Computed values

transition-state theory with Eckart tunneling on PBE0-D3(BJ)//ωB97X-D3(BJ) run on reaction WBr5(g) + SiH4(g) → W(SiH3)Br4(g) + HBr(g) (remark: not checked against measurements; a structure keeps a stray imaginary mode; strong spin-orbit coupling is left out) finished: log10 of the high-pressure-limit rate constant (cm³ molecule⁻¹ s⁻¹) at 100 °C = -24.7, log10 of the high-pressure-limit rate constant (cm³ molecule⁻¹ s⁻¹) at 200 °C = -22.2, log10 of the high-pressure-limit rate constant (cm³ molecule⁻¹ s⁻¹) at 300 °C = -20.5, log10 of the high-pressure-limit rate constant (cm³ molecule⁻¹ s⁻¹) at 400 °C = -19.3
rev-vdW-DF2 run on unmodified copper (100), ordered monolayer of the phosphonic acid C8H19O3P (R-PO(OH)2 → RPO3H* + ½ H2, R = octyl), 2-molecule cell, 4.51 molecules/nm² finished: total number of gauche linkages in the tails = 0 per cell, average number of bonds to the surface = 2.5 per molecule, avg. bond length, adsorbate O to substrate Cu = 2.05 Å
RPBE run on single Cu adatom on Ru(0001) with Ti in a quarter of its top layer (remark: not checked against measurements; the added element's arrangement is assumed) finished: activation energy for adatom hopping along the easiest direction = 0.344 eV
transition-state theory on r2SCAN+rVV10 run on hydroxylated (-111) surface of monoclinic HfO2, bearing 2.3 terminal and 2.3 bridging OH groups per square nanometre, reaction O-H* + O-HfCl3* → (O)2HfCl2* + HCl (later ligand exchange; following O-H* + HfCl4 → O-HfCl3* + HCl; the grafted Hf is bonded to two O and one OH of the surface), 1.31 nm² surface cell (remark: this method missed its lab check on barriers; the products lie above the transition state) finished: log10 of k in 1/s for the activated step at a temperature of 100 °C = -6.1, log10 of k in 1/s for the activated step at a temperature of 200 °C = -1.9, log10 of k in 1/s for the activated step at a temperature of 300 °C = 0.8, log10 of k in 1/s for the activated step at a temperature of 400 °C = 2.7
PBE0-D3(BJ)//ωB97X-D3(BJ) run on gas-phase ion-pair formation e⁻ + Si(OH)(OtBu) → Si(OH)⁺ + OtBu⁻ + e⁻ (remark: not checked against measurements) finished: 0 K thermochemical threshold energy = 9.74 eV
RPBE ΔSCF on r2SCAN+rVV10 geometries run on Al(111) (clean surface), C atom (bonded to 3 H and C) of intact adsorbed acetic acid, coverage 0.91 × 10¹⁴ cm⁻² (remark: not checked against measurements) finished: C 1s binding energy shift with respect to C bound to 3 H and another C in gaseous AcOH (adsorbate-free surface's work function added) = -2.40 eV
PBE0-D3(BJ)//ωB97X-D3(BJ) run on the gas-phase reaction H2O + cyclo[OSiH2OSiH2OSiH2OSiH2] → HOSiH2OSiH2OSiH2OSiH2OH, second reactant: a molecular model of a siloxane ring of four Si; surface modeled: silica (remark: not checked against measurements) finished: ΔH‡ (298 K, singlet path, vs. separated reactants) = 98.6 kJ mol⁻¹
r2SCAN+rVV10 run on amorphous Al2O3 with 7.2 OH per nm², reaction [C4H9O3P]H* + Hf(NMe2)4 → [C4H9O3P]Hf(NMe2)3* + HNMe2 (Hf(NMe2)4 = tetrakis(dimethylamido)hafnium) at a full inhibitor layer of butylphosphonic acid (bound by BuPO3H2 + OH* → PC4H10O3* + H2O; 5.4 per nm²), less one molecule per cell,, 1.11 nm² cell (remark: not checked against measurements; one patch of a glass that a learned potential made; the reference layer relaxed to a lower form; the slab has a lower form) finished: reaction energy from the separated reactants to the adsorbed products = -2.22 eV, ΔE_rxn (separated reactants → separated products) = -1.92 eV
ωB97M-V/SMD//B3LYP-D4 run on Al–N bond scission in aqueous Al(OH)2(H2O)-NHAl(OH)2(H2O), a molecular model of AlN, by H2O with the aid of NH3, hydrolysis in 1 M etchant with 3 extra explicit solvent waters (remark: this method missed its lab check; the metal has fewer neighbors than in many solids, so may react far more easily than its film; the metal may hold too few waters; ωB97M-V's barriers on metals are below measured ones; forms with a further bridge, which can be much lower, were left out) finished: ΔG‡(25 °C, largest rise from reactants or any earlier minimum) = 52.8 kJ mol⁻¹, log10(k_Eyring/s⁻¹) per bond at 25 °C with 1 mol/L etchant = 3.5
RPBE run on Al3Sc(111)/Ti(0001) coincidence interface containing interstitial hydrogen, area per solute 0.87 nm², surface cell ratio 1:4, relative rotation 0°, residual Ti strain -1.6% / -1.6% (remark: not checked against measurements; an idealized interface, with no sites tried inside the Ti) finished: segregation energy for the energetically preferred site, interstitial solute in bulk Al3Sc as reference (negative = stable segregation) = -1.34 eV
DFT (r2SCAN) run on an O vacancy in a stack of amorphous HfO2 between Pt(111) electrodes, 2.1 Å from the electrode's outer plane at interface 2, at a site bonded to 2 Hf + 1 Pt, 9.9×10¹³ per cm² (remark: one site in one model) finished: defect-to-electrode electron transfer (Bader charge analysis) = 0.92, minimum Pt–Hf separation across the vacancy = 2.88 Å
DFT (r2SCAN) run on amorphous In-Ga oxide (In:Ga = 1:1), O atom (bonded to 2 In and 1 Ga; 2.95 Å from the defect) at an O vacancy holding one H (charge -1; as H on metal; the missing O was bonded to 1 In and 2 Ga; nearest metals Ga at 1.9 Å, Ga at 2.1 Å, In at 2.2 Å, In at 3.5 Å and Ga at 3.7 Å) (remark: such values missed their lab check; a learned potential made the glass; metals trap two of the electrons, and in HSE06 such forms are almost never as stable as charge +1; the sign means little, as η is near 1) finished: ¹⁷O quadrupolar coupling constant C_Q = 5.24 MHz, EFG tensor asymmetry = 0.90
HSE06 on r2SCAN geometries run on low-density a-InGaZnO4 model with ρ = 5.53 g·cm⁻³, O atom (bonded to 1 Ga and 2 Zn; 3.51 Å from the defect) at an O vacancy holding one H (charge -1; as H on metal; the missing O was bonded to 1 In and 2 Zn; nearest metals Zn at 1.2 Å, In at 1.9 Å, Zn at 2.1 Å, Ga at 3.1 Å and Zn at 3.7 Å) (remark: such values missed their lab check; a learned potential made the glass; metals trap two of the electrons, and in HSE06 such forms are almost never as stable as charge +1; includes a lasting rearrangement of the glass) finished: ¹⁷O quadrupolar coupling constant C_Q = 5.55 MHz
r2SCAN-D4//rev-vdW-DF2 run on Nb2I10 (solid), molecular solid, space group: P-1, formula units per primitive cell: 1 (remark: the same calculation in rev-vdW-DF2 missed its lab check on differences between like compounds; melting and decomposition are ignored; the crystal's vibrations may need more k-points) finished: log10 vapour pressure (Pa) at 25 °C = -2.0, log10 vapour pressure (Pa) at 225 °C = 4.9, log10 vapour pressure (Pa) at 275 °C = 5.8, log10 vapour pressure (Pa) at 325 °C = 6.6, sublimation point at 1 Torr = 391 K
B2GP-PLYP-D3(BJ)//ωB97X-D3(BJ) run on electron-impact cracking of WOCl3 gas to WOCl2⁺ + Cl + 2e⁻ (remark: not checked against measurements) finished: 0 K thermochemical threshold energy = 12.43 eV
r2SCAN+rVV10//rev-vdW-DF2 run on HCHO* → HCO* + H* on Al/Co-terminated CoAl(110) (remark: the same calculation in rev-vdW-DF2 missed its lab check; the slab's lower magnetic state isn't used) finished: activation energy (Ea) relative to the adsorbed reactant state = 0.07 eV, ETS − E(gas-phase reactant) = -2.03 eV